the polar dissociation of an isolated MoHCl molecule to MoCl⁺ and H⁻ by electron impact was studied in CCSD(T)//ωB97X-D3(BJ) (remark: not checked against measurements), where its thermochemical threshold energy at 0 K equals 9.87 eV.

Ti2Cu (I4/mmm) was studied in RPBE + Boltzmann transport with electron-phonon scattering (remark: the same calculation in r2SCAN missed its lab check), where its phonon-limited resistivity at 295 K (along a) equals 25.8 μΩ cm, its phonon-limited resistivity at 295 K (along c) equals 25.5 μΩ cm, its phonon-limited resistivity at 295 K (from the conductivity's mean over directions) equals 25.7 μΩ cm and its electron mean free path at 295 K, as ρλ over the phonon-limited resistivity equals 6.57 nm.

Within ωB97M-V/SMD//B3LYP-D4, water-solvated Si(OH)2F-H (bond at the dash intact, prior to any attack) is found to have a Si-H Wiberg bond order (bond to the leaving group) of 0.87, an intrinsic atomic orbital charge on the central Si of 1.76 e, an intrinsic atomic orbital charge on the leaving H of -0.20 e, a HOMO energy of -11.949 eV and a LUMO energy (may be a diffuse state) of 0.835 eV.

Within RPBE on rescaled r²SCAN geometries, an unsupported 3.05-nm-thick nanosheet with (110) faces, made of NiSi2 (Fm-3m) (thickness of 16 atomic planes) (remark: not checked against measurements) is found to have an excess energy over the bulk crystal (0 K) of 0.052 eV/atom and an excess energy per nominal surface area (0 K) of 0.94 J/m².

Within HSE06 (partly with r²SCAN force constants) + T-matrix and Boltzmann transport, substitutional Si on the Ge site in rutile GeO2 (N_defect = 1E+20 cm-3, zero defect charge) (remark: the same calculation in r2SCAN missed its lab check) is found to have a mean phonon-defect scattering rate (1.5 THz) of 0.091 ns⁻¹, a mean phonon-defect scattering rate (2 THz) of 0.26 ns⁻¹, a mean phonon-defect scattering rate (3 THz) of 1.2 ns⁻¹, a mean phonon-defect scattering rate (4 THz) of 4.9 ns⁻¹, a mean phonon-defect scattering rate (6 THz) of 37 ns⁻¹ and a mean phonon-defect scattering rate (8 THz) of 70 ns⁻¹.

the gas-phase dissociative electron attachment e⁻ + V(O)Me → VMe⁻ + O was studied in ωB97M-V//ωB97X-D3(BJ) (remark: not checked against measurements; unsure, as CCSD(T) disagrees), where its thermochemical threshold energy at 0 K equals 5.58 eV.

Within DFT-r2SCAN, an O atom (bonded to 1 In and 3 Zn; 3.89 Å from the defect) at interstitial H (charge -1; as a hydroxyl; nearest metals Zn at 2.2 Å, Zn at 2.4 Å, Zn at 2.4 Å, In at 2.6 Å and Zn at 2.7 Å) in non-crystalline In-Zn oxide of metal composition In:Zn = 1:3 (remark: not checked against measurements; a learned potential made the glass; it may ionize in a larger cell; metals trap two of the electrons, and in HSE06 such forms are almost never as stable as charge +1; includes a lasting rearrangement of the glass; without the cell's charged background, about 0.2 eV higher per unit of positive charge; with the core hole its sign may differ) is found to have an initial-state O 1s binding-energy shift (relative to its element's mean in the defect-free film) of -0.30 eV and an initial-state O 1s binding-energy shift (relative to the same atom without the defect) of 0.05 eV.

Within DD-PBE0 on HSE06 geometries, an O vacancy in alpha-quartz SiO2 (P3221) (charge +1, spin 1/2, about C1 symmetry, nucleus: Si with 3 O at 1.62 Å, with the most spin) (remark: this charge is never the stable one) is found to have a net spin on the atom (in its Voronoi cell) of 0.736 electrons.

Within ωB97X-D3(BJ), the homogeneous gas-phase protolytic reaction between Rh(CH2CHCH2)3 and HI producing Rh(CH2CHCH2)2I and CH3CHCH2 is found to have a Rh-C distance (reacting bond in the first reactant) of 2.13 Å, a Rh-C Mayer bond order (reacting bond in the first reactant) of 1.77, a Hirshfeld charge on the Rh in the first reactant of 0.39 e, a H-I distance (reacting bond in the second reactant) of 1.61 Å and a H-I Mayer bond order (reacting bond in the second reactant) of 0.99.

Within DFT-HSE06, Pt on Ga's site in zinc-blende GaAs (F-43m) (net spin 2 μB at charge +1 and 3 μB at charge 0) (remark: the spin is unsure; such barriers missed their lab check, and real ones can be far lower) is found to have a classical capture barrier from the configuration-coordinate curves (electron capture at charge +1) of 2.21 eV and a Marcus capture barrier (hole capture at charge 0) of 0.03 eV.

Within rev-vdW-DF2, individual Ti atom on a free-standing 1H-TaS2 membrane with a single-atom Ta vacancy (remark: not checked against measurements; the atom falls into the opening, which then holds it; a hop in from further out wasn't calculated; leaving the opening costs more) is found to have a barrier to pass through the sheet from where it lands of 0.00 eV.

Within transition-state theory with Eckart tunneling on r²SCAN-D4//ωB97X-D3(BJ), the gas-phase reaction HN(CH3)2 + Si(OCH3)(OSiH3)3 → Si(OH)(OSiH3)3 + N(CH3)3 (second reactant: a molecular model of a methoxy group; surface modeled: silica) (remark: not checked against measurements) is found to have a log10 of the rate constant in cm³ molecule⁻¹ s⁻¹ (100 °C, high-pressure limit) of -47.2, a log10 of the rate constant in cm³ molecule⁻¹ s⁻¹ (200 °C, high-pressure limit) of -40.5, a log10 of the rate constant in cm³ molecule⁻¹ s⁻¹ (300 °C, high-pressure limit) of -36.0 and a log10 of the rate constant in cm³ molecule⁻¹ s⁻¹ (400 °C, high-pressure limit) of -32.8.